First-principles data

crystal & space group & system & method & result \\
\hline
Sc3Cu4Ge4 & Immm & Li substituting for Cu, 12.5% Li & HSE06 hybrid DFT & density of states within about 0.4 eV of the Fermi level 0.187 states/eV per atom \\
MoNNb & P4/nmm, No. 129 & - & DFT-LDA & density of states within about 0.4 eV of the Fermi level 0.328 states/eV per atom \\
Se₅TeW₃ & Cm, No. 8 & - & r²SCAN+D3(BJ) & formation energy -0.5 eV per atom \\
Ag₃In₃Zn(0001) & P6₃/mmc, No. 194 & slab thickness = 11.1 Å & DFT (PBEsol) & work function 4.2 eV \\
stannite Cu2HgSnSe4 & I-42m & Pb substituting for Cu, 1 in 8 & r²SCAN+rVV10+SOC & substitution energy 1.1 eV \\
Al₅NiY & P4/mmm, No. 123 & - & r²SCAN+SOC & density of states within about 0.4 eV of the Fermi level 0.304 states/eV per atom \\
D022 VAl3 & I4/mmm & - & MS2 & density of states within about 0.4 eV of the Fermi level 0.257 states/eV per atom \\
MoP₃TaW & P-6m2, No. 187 & Ag_Mo center, 1 in every 6 substituted & PBEsol+DMFT & largest lasting moment of a d shell in the paramagnet 0.140 μB; largest instantaneous moment of a d shell 1.764 μB \\